Computed values

## Ta4AlGe in I422, (100) surface, 6.2 Å film
r2SCAN results
D(E) averaged from about 0.2 eV below to about 0.2 eV above E_F: 1.044 states/eV per atom

## intermetallic Mg4GaSn5(110) in P4/mmm, #123, 9.4 Å thick layer
HSE06 results
workfunction: 3.97 eV

## CdHgTe2 (cadmium mercury telluride) in I-42d, #122, (110) surface, 13.8 Å thick layer
Stillinger-Weber (force field) results
E_surf: 0.51 J/m2

## intermetallic ZrIn2Al in I4/mmm, #139, Zr_{In}⁰, cell size N_atoms = 36
r2SCAN results
mean radial shift ⟨Δr⟩ of the defect's first neighbours (negative if inward): -0.013 Å
largest displacement of a host atom: 0.059 Å

## intermetallic ZrBi in P213, #198, Zr_{i}⁰, cell size N_atoms = 32
r2SCAN+D3(BJ)-ATM+SOC results
D(E) averaged from about 0.4 eV below to about 0.4 eV above E_F: 0.544 states/eV per atom

## KLiTe (potassium lithium telluride) in P4/nmm, #129
r2SCAN+D3(BJ) results
m_e*: 0.27 m_e

## MgV4AlC2 (magnesium vanadium aluminum carbide) in P-6m2, #187, Tl_{Al}, sublattice concentration 1/4
r2SCAN results
D(E) averaged from about 0.4 eV below to about 0.4 eV above E_F: 0.620 states/eV per atom

## intermetallic PtPdAgAl in P4mm, #99, Pd_{Ag}⁰, vs. pure elements, 32 atoms/cell
HSE06 results
remark: doubtful: it includes the strain energy of another functional's geometry
E_f: -0.05 eV

## ZrMoGe (zirconium molybdenum germanide) in Pnma, #62, (001) surface, 4.1 Å thick layer
PBEsol results
D(E) averaged from about 0.2 eV below to about 0.2 eV above E_F: 1.004 states/eV per atom

## Ru(11-20) in R-3m, #166, 4.0 Å thick layer
SG4 results
remark: doubtful: it includes the strain energy of another functional's geometry
E_surf: 3.62 J/m2

## Hg2ZnTe3 (mercury zinc telluride) in I-4m2, #119, Sb_{Te} (next to 4 Hg), sublattice concentration 1/15
PET-OMAD-S (machine-learned potential) results
ΔE_sub: 0.77 eV

## intermetallic CaLa2Pt2(100) in P4/mbm, #127, 11.9 Å thick layer
HSE06 results
workfunction: 2.74 eV